First-principles data

Within r²SCAN, monoclinic strontium pyroborate (space group P2_1/c) is found to have a mean Bader charge (Sr) of 1.66 e, a mean Bader charge (B) of 2.40 e and a mean Bader charge (O) of -1.62 e.
triclinic V4OF11 (space group P1) was studied in r2SCAN+U, where its effective density of valence states at 300 K equals 4.2e+20 per cm³ and its distance to the next valence band of its spin equals 0.13 eV.
Within r²SCAN, tetragonal Fe-Mn-Al compound Fe2MnAl (space group I4mm) is found to have a states at the Fermi level of 0.73 per eV per atom.
Within r²SCAN, Rb6PaO6 (space group R-3) is found to have a volume of 22.1 Å³ per atom.
Within r²SCAN, orthorhombic Ca-Cu-In compound Ca2CuIn3 (space group Pmm2) is found to have a mean Bader charge (Ca) of 1.36 e, a mean Bader charge (Cu) of -0.63 e and a mean Bader charge (In) of -0.69 e.
Within r²SCAN, NaLiNpO4 (space group Imma) is found to have a calculated least direct gap of 1.55 eV and a calculated band gap with spin-orbit coupling of 1.21 eV.
SnV2Br6 (space group C2/m) was studied in r2SCAN+U+rVV10, where its electron mass within layers equals 1.6 m_e, its electron density of states mass equals 4.2 m_e, its effective density of conduction states at 300 K equals 2.1e+20 per cm³, its distance to the next conduction band of its spin equals 0.38 eV, its hole mass equals 3.4 m_e and its hole mass within layers equals 3.3 m_e.
tetragonal Sc-Au-Ga compound Sc4AuGa3 (space group P4/mmm) was studied in r²SCAN, where its permittivity at 633 nm (ε1) equals -2.4 and its permittivity at 633 nm (ε2) equals 22.
Within r²SCAN, orthorhombic Hf-Ni-Ir compound Hf2Ni5Ir (space group Pbam) is found to have a mean Bader charge (Hf) of 1.66 e, a mean Bader charge (Ni) of -0.43 e and a mean Bader charge (Ir) of -1.18 e.
triclinic C8H8N18O8 (space group P-1) was studied in r2SCAN+rVV10, where its elastic constant (C11) equals 48.0 GPa, its elastic constant (C12) equals 17.9 GPa, its elastic constant (C13) equals 9.1 GPa, its elastic constant (C22) equals 25.6 GPa, its elastic constant (C23) equals 19.8 GPa and its elastic constant (C33) equals 31.8 GPa.
Within r2SCAN+U, monoclinic calcium tantalum molybdenum oxide Ca2TaMoO6 (space group C2/m) is found to have a mean electron effective mass of 0.90 electron masses.
Sr2US4 (space group Pbam) was studied in r2SCAN+rVV10, where its field gradient Vzz (Sr) equals -3.37 ×10²¹ V/m², its field gradient's asymmetry (Sr) equals 0.99, its quadrupole coupling size (Sr) equals 24.9 MHz and its highest NQR line (Sr) equals 3.79 MHz.
Within r2SCAN+rVV10, hexagonal lanthanum tin nitride La3SnN (space group P6_3/mmc) is found to have a field gradient Vzz (N) of -0.53 ×10²¹ V/m², a field gradient's asymmetry (N) of 0.00, a quadrupole coupling size (N) of 0.263 MHz and a highest NQR line (N) of 0.197 MHz.
Within r²SCAN, rhombohedral titanium tin phosphide Ti2SnP (space group R3m) is found to have a colour CIELAB (L*) of 75, a colour CIELAB (a*) of 1, a colour CIELAB (b*) of 2 and a colour CIELAB (C*) of 3.
orthorhombic Zr-Ir-Cu compound ZrIrCu (space group Cmcm) was studied in r²SCAN, where its resistivity times mean free path along worst axis equals 15.5 ×10⁻¹⁶ Ω m².
trigonal La-Rh-Zn compound La2RhZn6 (space group P-3m1) was studied in r²SCAN, where its states at the Fermi level equals 0.61 per eV per atom.
cubic Pt2Cm2O7 (space group Fd-3m) was studied in r²SCAN, where its net moment equals 0.00 μB per formula unit.
tetragonal francium copper fluoride FrCuF3 (space group P4/mbm) was studied in r²SCAN, where its electron density of states mass equals 4.3 m_e, its effective density of conduction states at 300 K equals 2.3e+20 per cm³, its distance to the next conduction band of its spin equals 0.04 eV, its hole mass equals 5.5 m_e, its hole density of states mass equals 4.9 m_e and its effective density of valence states at 300 K equals 2.7e+20 per cm³.
tetragonal La-Ni-Cu-Sn compound La2Ni4CuSn3 (space group P-4m2) was studied in r²SCAN, where its field gradient Vzz (La) equals -3.17 ×10²¹ V/m², its field gradient's asymmetry (La) equals 0.01, its quadrupole coupling size (La) equals 15.8 MHz, its highest NQR line (La) equals 3.38 MHz, its field gradient Vzz (Cu) equals 3.38 ×10²¹ V/m² and its field gradient's asymmetry (Cu) equals 0.00.
Within HSE, triclinic C22H28Br2N4O2PtS2 (space group P-1) is found to have a calculated least direct gap of 3.26 eV, a calculated band gap with spin-orbit coupling of 3.14 eV and a calculated least direct gap with spin-orbit coupling of 3.14 eV.
rhombohedral Sr-Cu-Zn compound Sr2Cu2Zn15 (space group R-3m) was studied in r²SCAN, where its permittivity at 633 nm (ε1) equals -13 and its permittivity at 633 nm (ε2) equals 20.
Ce2PuO4Se (space group P4/mmm) was studied in r2SCAN+U, where its energy above hull equals 5 meV/atom and its density equals 8.01 g/cm³.
orthorhombic Pt-Au-Zn compound Pt5AuZn2 (space group Pbam) was studied in r²SCAN, where its interband ε2 (3 eV) equals 13 and its interband ε2 (5 eV) equals 5.6.
orthorhombic Ta-Nb-Ru compound TaNb2Ru3 (space group Pmma) was studied in r²SCAN, where its quadrupole coupling size (Nb) equals 13.5 MHz and its highest NQR line (Nb) equals 2.25 MHz.
Cs3PbCo2F9 (space group P-3m1) was studied in r2SCAN+U, where its electron density of states mass equals 26 m_e, its effective density of conduction states at 300 K equals 3.3e+21 per cm³, its distance to the next conduction band of its spin equals 0.65 eV, its hole mass equals 30 m_e, its hole density of states mass equals 17 m_e and its effective density of valence states at 300 K equals 1.7e+21 per cm³.
Within r2SCAN+rVV10 shifted to the HSE06 gap, orthorhombic strontium tin oxide SrSn2O3 (space group Pcca) is found to have a refractive index at long wavelengths of 2.01, an electronic permittivity of 4.05, a refractive index at 589 nm of 2.12, a birefringence at long wavelengths of 0.146, a birefringence at 589 nm of 0.200 and a Abbe number of 12.
Within r²SCAN, tetragonal Gd-Rh-Ag compound Gd3Rh2Ag (space group P4/mmm) is found to have an electrons per atom (filled shells, Ag 4d) of 9.7 and a band centre from the Fermi level (filled shells, Ag 4d) of -5.29 eV.
monoclinic lutetium vanadium fluoride LuVF6 (space group C2/m) was studied in r2SCAN+U, where its magnetisation equals 0.18 T.
Within r²SCAN, orthorhombic barium copper germanide Ba2CuGe3 (space group Fmmm) is found to have an absorption of a small sphere in water (400 to 700 nm) of 13 μm²/μm³ and an absorption of a small sphere in water (700 to 1350 nm) of 5.2 μm²/μm³.
Within r2SCAN+rVV10 shifted to the HSE06 gap, Cs2TiI2Cl4 (space group I4/mmm) is found to have a refractive index at long wavelengths of 2.04, an electronic permittivity of 4.15, a refractive index at 589 nm of 2.25, a birefringence at long wavelengths of 0.177, a birefringence at 589 nm of 0.302 and an onset of direct absorption at 1 per μm of 2.46 eV.
Within r²SCAN, monoclinic CuAuTe2Se2 (space group P2/c) is found to have a permittivity at 633 nm (ε1) of 3.6 and a permittivity at 633 nm (ε2) of 18.
Within r²SCAN, hexagonal Ca-Rh-In compound CaRhIn (space group P-62m) is found to have a states at the Fermi level of 0.45 per eV per atom.